DFT results

Q: What does r2SCAN give for an O atom (bonded to 2 In, 1 Ga and 1 Zn; 2.73 Å from the defect) at an O vacancy holding one H (charge +1; as H on metal; the missing O was bonded to 1 In, 1 Ga and 2 Zn; nearest metals Zn at 1.7 Å, Zn at 1.9 Å, Ga at 2.2 Å, In at 2.5 Å and Zn at 3.1 Å) in low-density amorphous InGaZnO4 (4.75 g/cm³) (remark: such values missed their lab check; a learned potential made the glass)?
A: The electric quadrupole coupling constant C_Q of the O-17 nucleus is -2.99 MHz and the quadrupolar asymmetry parameter η_Q is 0.84.

Q: What does LAK on r2SCAN geometries give for an O atom (neighbours Ga at 1.84 Å (which has 4 O), Ga at 1.87 Å (4 O), Ga at 1.88 Å (4 O); 2.75 Å from the defect) at interstitial H (charge -1; as H on metal; nearest metals Ga at 1.8 Å, Zn at 1.9 Å, In at 2.0 Å, Ga at 3.3 Å and Zn at 3.7 Å) in amorphous In-Ga-Zn oxide (In:Ga:Zn = 2:2:1) (remark: such values missed their lab check; a learned potential made the glass; usually not the lowest form at this charge)?
A: The electric quadrupole coupling constant C_Q of the O-17 nucleus is 5.00 MHz and the quadrupolar asymmetry parameter η_Q is 0.10.

Task: estimate the LAK on r2SCAN geometries result for an O atom (bonded to 3 In and 1 Zn at 1.94 to 2.28 Å) in non-crystalline In–Ga–Zn oxide with [In]:[Ga]:[Zn] = 4:2:3 (defect-free, quenched sample 3) (remark: such values missed their lab check; a learned potential made the glass).
Answer: electric quadrupole coupling constant C_Q of the O-17 nucleus -1.25 MHz

Q: What does LAK on r2SCAN geometries give for an O atom (bonded to 1 Ga and 2 Zn; 3.14 Å from the defect) at interstitial H (charge +1; as a hydroxyl; nearest metals Zn at 2.5 Å, Zn at 2.6 Å, Zn at 2.6 Å, Zn at 2.9 Å and Zn at 3.0 Å) in non-crystalline In–Ga–Zn oxide with [In]:[Ga]:[Zn] = 1:1:2 (remark: such values missed their lab check; a learned potential made the glass; includes a lasting rearrangement of the glass)?
A: The electric quadrupole coupling constant C_Q of the O-17 nucleus is 4.21 MHz.

Task: estimate the r2SCAN result for an O atom (bonded to 3 In and 1 Ga; 3.94 Å from the defect) at an O vacancy holding two H (charge +2; as one H on metal and a hydroxyl; the missing O was bonded to 1 In and 2 Ga; nearest metals In at 1.8 Å, Ga at 1.8 Å, Ga at 2.7 Å, Ga at 2.9 Å and Ga at 3.5 Å) in amorphous InGaO_x (In/Ga = 3/1) (remark: such values missed their lab check; a learned potential made the glass).
Answer: electric quadrupole coupling constant C_Q of the O-17 nucleus -2.38 MHz and quadrupolar asymmetry parameter η_Q 0.57

Q: What does r2SCAN give for an O atom (bonded to 1 In, 1 Ga and 2 Zn at 1.85 to 2.24 Å) in non-crystalline In–Ga–Zn oxide with [In]:[Ga]:[Zn] = 1:3:6 (defect-free, quenched sample 2) (remark: such values missed their lab check; a learned potential made the glass)?
A: The electric quadrupole coupling constant C_Q of the O-17 nucleus is -2.07 MHz and the quadrupolar asymmetry parameter η_Q is 0.72.

Q: What does HSE06 on r2SCAN geometries give for an O atom (bonded to 3 Ga; 2.31 Å from the defect) at interstitial H (charge -1; as a hydroxyl; nearest metals Ga at 2.4 Å, Ga at 2.7 Å, In at 2.7 Å, Ga at 2.9 Å and Ga at 3.6 Å) in amorphous In-Ga oxide (In:Ga = 1:5) (remark: such values missed their lab check; a learned potential made the glass; metals trap two of the electrons, and in HSE06 such forms are almost never as stable as charge +1; includes a lasting rearrangement of the glass)?
A: The electric quadrupole coupling constant C_Q of the O-17 nucleus is -4.81 MHz.

Q: What does r2SCAN give for an O atom (bonded to 1 In, 2 Ga and 1 Zn; 3.46 Å from the defect) at interstitial H (charge +1; as a hydroxyl; nearest metals Zn at 2.4 Å, Ga at 2.4 Å, In at 2.7 Å, Zn at 3.1 Å and In at 3.1 Å) in non-crystalline In–Ga–Zn oxide with [In]:[Ga]:[Zn] = 1:3:2 (remark: such values missed their lab check; a learned potential made the glass)?
A: The electric quadrupole coupling constant C_Q of the O-17 nucleus is 1.62 MHz and the quadrupolar asymmetry parameter η_Q is 0.33.

Task: estimate the LAK on r2SCAN geometries result for an O atom (bonded to 1 Ga and 3 Zn at 1.91 to 2.10 Å) in amorphous Ga-Zn oxide (Ga:Zn = 2:1) (defect-free, quenched sample 1) (remark: such values missed their lab check; a learned potential made the glass; the sign means little, as η is near 1).
Answer: electric quadrupole coupling constant C_Q of the O-17 nucleus -1.17 MHz

Q: What does r2SCAN give for an O atom (bonded to 3 In and 1 Ga at 1.94 to 2.51 Å) in amorphous InGaO_x (In/Ga = 2/1) (defect-free, quenched sample 1) (remark: such values missed their lab check; a learned potential made the glass)?
A: The electric quadrupole coupling constant C_Q of the O-17 nucleus is -2.73 MHz and the quadrupolar asymmetry parameter η_Q is 0.71.

Task: estimate the LAK on r2SCAN geometries result for an O atom (of a hydroxyl; neighbours Ga at 1.98 Å (which has 4 O), Zn at 2.26 Å (5 O), In at 2.28 Å (6 O); H at 1.016 Å; 1.02 Å from the defect) at interstitial H (charge +1; as a hydroxyl; nearest metals Ga at 2.3 Å, Zn at 2.5 Å, In at 2.7 Å, Ga at 2.7 Å and Zn at 2.8 Å) in non-crystalline In–Ga–Zn oxide with [In]:[Ga]:[Zn] = 2:1:1 (remark: such values missed their lab check; a learned potential made the glass).
Answer: electric quadrupole coupling constant C_Q of the O-17 nucleus 4.53 MHz and quadrupolar asymmetry parameter η_Q 0.70

Task: estimate the HSE06 on r2SCAN geometries result for an O atom (bonded to 2 In, 1 Ga and 1 Zn; 2.85 Å from the defect) (the lower in coupling of 2 such) at an O vacancy holding one H (charge -1; as H on metal; the missing O was bonded to 3 In; nearest metals In at 1.8 Å, In at 1.9 Å, In at 2.1 Å, Ga at 3.5 Å and In at 3.7 Å) in non-crystalline In–Ga–Zn oxide with [In]:[Ga]:[Zn] = 3:1:1 (remark: such values missed their lab check; a learned potential made the glass; it may ionize in a larger cell; metals trap two of the electrons, and in HSE06 such forms are almost never as stable as charge +1).
Answer: electric quadrupole coupling constant C_Q of the O-17 nucleus -2.32 MHz

Task: estimate the r2SCAN result for an O atom (bonded to 1 In and 3 Zn; 2.96 Å from the defect) at an O vacancy holding one H (charge -1; as H on metal; the missing O was bonded to 1 In and 3 Zn; nearest metals Zn at 1.5 Å, Zn at 1.7 Å, Zn at 1.8 Å, Zn at 2.6 Å and Zn at 2.9 Å) in amorphous InZnO_x (In/Zn = 1/3) (remark: such values missed their lab check; a learned potential made the glass; metals trap two of the electrons, and in HSE06 such forms are almost never as stable as charge +1; the sign means little, as η is near 1).
Answer: electric quadrupole coupling constant C_Q of the O-17 nucleus -1.50 MHz and quadrupolar asymmetry parameter η_Q 0.99

Q: What does HSE06 on r2SCAN geometries give for an O atom (bonded to 1 In and 3 Zn; 3.33 Å from the defect) at an O vacancy holding one H (charge +1; as H on metal; the missing O was bonded to 4 Zn; nearest metals Zn at 1.9 Å, Zn at 2.1 Å, Zn at 2.4 Å, Zn at 2.8 Å and Zn at 2.9 Å) in non-crystalline In–Ga–Zn oxide with [In]:[Ga]:[Zn] = 1:1:4 (remark: such values missed their lab check; a learned potential made the glass)?
A: The electric quadrupole coupling constant C_Q of the O-17 nucleus is -3.33 MHz.

Task: estimate the LAK on r2SCAN geometries result for an O atom (bonded to 4 In; to 3 In without the defect; 2.40 Å from the defect) at an O vacancy holding one H (charge -1; as H on metal; the missing O was bonded to 4 In; nearest metals In at 1.8 Å, In at 2.0 Å, In at 2.6 Å, In at 2.8 Å and In at 3.4 Å) in non-crystalline In–Ga–Zn oxide with [In]:[Ga]:[Zn] = 4:1:1 (remark: such values missed their lab check; a learned potential made the glass; it may ionize in a larger cell; metals trap two of the electrons, and in HSE06 such forms are almost never as stable as charge +1).
Answer: electric quadrupole coupling constant C_Q of the O-17 nucleus 2.31 MHz

Q: What does r2SCAN give for an O atom (bonded to 1 In, 1 Ga and 1 Zn; 3.51 Å from the defect) at an O vacancy (charge 0; the missing O was bonded to 1 In, 2 Ga and 1 Zn; nearest metals In at 1.7 Å, Ga at 2.0 Å, Zn at 2.1 Å, Ga at 2.2 Å and In at 3.7 Å) in non-crystalline In–Ga–Zn oxide with [In]:[Ga]:[Zn] = 3:1:2 (remark: such values missed their lab check; a learned potential made the glass; it may ionize in a larger cell)?
A: The electric quadrupole coupling constant C_Q of the O-17 nucleus is 4.83 MHz and the quadrupolar asymmetry parameter η_Q is 0.77.